Simulation summary

orthorhombic Fe4PtNi (Pmmm) was studied in PBEsol, where its Debye characteristic temperature from elastic data equals 345.4 K.
Within LDA, a 2D form of monoclinic GeBiSbTe4 (C2/m) (1 layer) is found to have an E_vac − E_VBM of 5.2 eV.
A neutral S vacancy (site 2 of 2) in BaCu2S2 (Pnma) (40-atom cell) was studied in HSE06, where its theoretical widest band gap in the vicinity of the Fermi level equals 1.424 eV and its theoretical energy gap between occupied and unoccupied states equals 1.424 eV. When undoped BaCu2S2 (α, Pnma) is measured, the band gap is 2.3 eV.
A (11-20) slab of rhombohedral V2Mn3CoSi2 (R3m) (3.9 Å film) was studied in PBEsol (remark: doubtful), where its surface energy equals 2.8 J/m2.
rhombohedral ordered W1.5Mo1.5Al (R32) was studied in PET-MAD-S 1.6 (machine-learned potential) (remark: without LO-TO splitting), where its maximum zone-center phonon frequency (no LO-TO splitting) equals 345 cm-1.
Within TASK, orthorhombic CuAgHgSiSe2Te2 (Aem2) is found to have a median energy of optical excitations of 4.295 eV.
The point defect Rh_Al^0 in rhombohedral Ca2RhAl3 (R-3m) (24-atom cell, from the pure elements) was studied in rMS-RPBEl (remark: doubtful: it includes the strain energy of another functional's geometry), where its ΔEf equals -0.6 eV.
hexagonal AgZn2 (P63/mmc) was studied in HSE06 (remark: doubtful), where its density of states within about 0.4 eV of the Fermi energy equals 0.176 states/eV per atom.
Within HSE06, the (010) surface of Y4AlSe2 (Cmcm) (13.2 Å film) is found to have a density of states within about 0.2 eV of the Fermi energy of 0.657 states/eV per atom.
Within r2SCAN, InSeO3F (P-1) (remark: doubtful: it includes the strain energy of another functional's geometry) is found to have a formation energy of -1.6 eV atom⁻¹.
Within r2SCAN, a (100) slab of tetragonal KLaNb2O6 (I-42m) (8.5 Å film) is found to have a mean nearest-neighbour (NN) spacing of 2.079 angstrom, a slab thickness d between the centres of the outermost atoms of 7.670 angstrom and a minimum interatomic distance of 1.895 angstrom.
The point defect Zn_Ni in tetragonal NiAl2O4 (I41/amd) (1 in 4) was studied in r2SCAN (remark: doubtful: the cells may differ in a second way, such as a distortion that only some of them made, so their differences needn't come from the stated change), where its density of states within about 0.4 eV of the Fermi energy equals 0.103 states/eV per atom and its largest atomic spin magnetic moment equals 1.681 Bohr magnetons.
Cs3RbBi4H4 (P1) was studied in PBEsol, where its volumetric mass density equals 5.351 g cm⁻³, its mean nearest-neighbour (NN) spacing equals 2.235 angstrom, its unit-cell edge length a equals 7.311 angstrom, its unit cell dimension b equals 7.893 angstrom, its c-axis length equals 7.896 angstrom and its average distance d_avg from Cs to the 3 nearest atoms equals 3.150 angstrom.
The point defect Ti_Ga^0 in cubic Ti3Ga (Pm-3n) (32-atom cell) was studied in HSE06, where its density of states within about 0.4 eV of the Fermi energy equals 0.844 states/eV per atom.
Within PET-MAD-S 1.6 (machine-learned potential), the point defect Al_Ga in hexagonal SrGaSi (P-6m2) (1 in 8) is found to have a substitution energy E_sub of 0.2 eV.
A (100) slab of orthorhombic ZrNb2C2 (Immm) (8.1 Å film) was studied in r2SCAN, where its work function Φ equals 3.4 eV.